A Re-for-Ni substitution (ReNi) in B2 nickel monoaluminide [Pm-3m, No. 221] (on 1 of 16 sublattice sites) was studied in PET-OMat-S (machine-learned potential), where its substitution energy equals 1.47 eV. Within r²SCAN, a Mn3Al2B2(100) slab [Cmmm, No. 65] (7.1-Å-thick slab) is found to have a density of states within about 0.2 eV of the Fermi level of 0.408 states/eV per atom, a spin polarisation near the Fermi level of -5.12 % and a largest spin moment on one atom of 3.997 μB. a Fr2TlAlF6(110) slab [Fm-3m, No. 225] (9.6-Å-thick slab) was studied in HSE06, where its electron affinity equals 1.94 eV. ordered MgHfPt2Sb1.5As0.5 [C2, No. 5] was studied in optB88-vdW, where its calculated band gap equals 0.00 eV.